DFT results

At the DFT (r2SCAN) level, Ag1 C2 Cu1 V4 (space group P6̄m2, hexagonal) shows a phonon contribution to the basal-plane electrical resistivity at 300 K of 46.40 μΩ·cm, a phonon-limited resistivity along the c axis at 300 K of 33.66 μΩ·cm, an electron-phonon interaction constant lambda of 0.604 and an electron mean free path λ (300 K) of 3.104 nm.

According to DFT (PBEsol), N3 Nb2 Ta1 (space group Amm2, orthorhombic) has an a-axis lattice constant of 2.862 Å, a unit-cell edge length b of 2.931 Å, a length of lattice vector c of 15.23 Å, a calculated density of 10.62 g cm⁻³ and an average distance from each atom to its closest neighbor of 2.209 Å.

At the MACE-MPA-0 (machine-learned potential) level, Ba3 Ge1 O3 S2 (space group R3m, rhombohedral) (remark: doubtful: the cell and its end members may not have kept one structure) shows a mixing enthalpy with respect to P4̄3m Ba₃GeO₅ and P4̄3m Ba₃GeS₅ of 29.90 meV/atom.

According to hybrid DFT (HSE06), VRu2Zn (space group P4/mmm) (-1% uniaxial strain along [110]) has a volume of 13.2 Å3/atom.

At the WC level, As1 I6 Li2 Tl1 (space group R3̄, rhombohedral) (+2% axial strain along [0001] at fixed cross-section) shows a strain energy per atom of 0.635 meV/atom and an axial stress under uniaxial loading (tensile positive) of 0.300 GPa.

At the r2SCAN+SOC level, Au6InSn (space group P-6m2) shows a volume of 19.0 Å3/atom.

According to LAK, In1 Ni6 Ta1 (space group P4/mmm, tetragonal) has a mean density of states in a window of roughly ±0.2 eV centred on EF of 0.208 states/eV per atom.

At the DFT (PBEsol) level, Co2 Ge2 Ni1 (space group R3m, rhombohedral) (+1.6% [112̄0] uniaxial strain) shows a mean density of states in a window of roughly ±0.2 eV centred on EF of 0.514 states/eV per atom, a strain energy per atom of 1.543 meV/atom and an axial stress under uniaxial loading (tensile positive) of 2.550 GPa.

According to DFT (PBEsol), Na2 S2 Se2 Sn1 Zn1 (space group C2, monoclinic) (remark: doubtful) has a ⟨ε∞⟩ of 5.308 and an isotropically averaged refractive index n(λ → ∞) of 2.304.

At the DFT (PBEsol) level, Mg1 S1 Se2 Te1 Zn3 (space group Pm, monoclinic) shows a modulus of rigidity (Hill average) of 23.73 GPa, a Hill-averaged Young's modulus of 62.67 GPa, a largest normal-mode wavenumber at the simulation cell's Brillouin-zone center of 313.1 cm⁻¹, a mixing enthalpy with respect to Amm2 MgZn₃Se₃Te and Amm2 MgZn₃S₃Te of 8.242 meV/atom, a Poisson's ratio νH in the Hill approximation of 0.321 and a longitudinal acoustic velocity (polycrystalline average) of 4.376 km/s.

At the v2-sregTM level, SnGeTe2 (space group Cm) shows a theoretical smallest direct gap of 0.331 eV.

At the DFT (r2SCAN) level, Sc6O (space group P-31m) (-3% uniaxial strain along [0001]) (remark: without LO-TO splitting) shows a top zone-centre optical mode of 369 cm⁻¹.

According to hybrid DFT (HSE06), Ge5 N8 Sn1 (space group Pm, monoclinic) has a K0 of 181 GPa.

At the r2SCAN+D4 level, Ag1 Cl5 Li4 (space group R3m, rhombohedral) (+1% [11̄00] uniaxial strain) shows a theoretical band-gap energy of 3.22 eV.

According to HISS, Pd7 V1 (space group I4/mmm, tetragonal) has a mean density of states in a window of roughly ±0.2 eV centred on EF of 0.384 states/eV per atom, a modulus of rigidity (Hill average) of 63.85 GPa, a Hill-averaged Young's modulus of 171.8 GPa, an elastic tensor component C11 of 240.4 GPa, an elastic tensor component C12 of 162.2 GPa and an elastic tensor component C13 of 156.7 GPa.

At the DFT (r2SCAN) level, Sc3GaN4 (space group Cmmm) shows a volume of 11.0 Å3/atom.